Calculated properties

According to HISS, the N_O-H_i complex in m-hafnium(IV) oxide (O site with 3 Hf ligands, mean bond length 2.08 Å, net spin moment 1 μB when the charge is +3 and 0 μB when it is +2, metastable geometry at charge +3) (remark: it has rearranged away from the named sites; one charge is never the lowest (negative U); the pair isn't bound at some charges; the host also self-traps holes; such values missed their lab check) has an optical ionization energy (vertical) for hole detrapping from charge +3 of 2.58 eV.